We ran r²SCAN+rVV10 on InSiSe3 in R-3 and found that its density is 5.05 g/cm³, its energy above competing phases is -53 meV/atom and its cohesive energy is 3.73 eV/atom.

When PtW in P4/mmm is calculated with PBE, the formation energy is -0.2 eV per atom.

We ran PBE0 on potassium azide in P3₁21 and found that its net magnetic moment is 0.0 μB per atom.

We ran the learned potential PET-MAD, at its own relaxed structure and not DFT's on SrTa2B2O9 in R32 and found that its volume in a learned potential, at its own relaxed structure is 11.92 Å³ per atom, its formation energy in a learned potential, at its own relaxed structures is -3.036 eV per atom and its energy above rivals in a learned potential, at its own relaxed structures is 29 meV per atom.